First-principles data

Formula & Symmetry & Functional & Result \\
\hline
Ga3AlO6 & R3 & r2SCAN & density 5.90 g cm⁻³; energy relative to competing phases 19 meV per atom; cohesive energy (E$_{coh}$) 5.29 eV atom⁻¹ \\
W$_{17}$GaP$_2$ & P4/mmm, #123 & r2SCAN & density 16.52 g cm⁻³; cohesive energy (E$_{coh}$) 7.24 eV atom⁻¹; total density of states (TDOS) at E$_F$ 0.453 per eV per atom \\
CaMgHf2O6 & P42/nmc & r2SCAN & density 7.15 g cm⁻³; energy relative to competing phases 39 meV per atom; cohesive energy (E$_{coh}$) 6.88 eV atom⁻¹ \\
Hf3Te2 & I4/mmm & r2SCAN+D4 & density 10.43 g cm⁻³; energy relative to competing phases -35 meV per atom; total density of states (TDOS) at E$_F$ 0.37 per eV per atom \\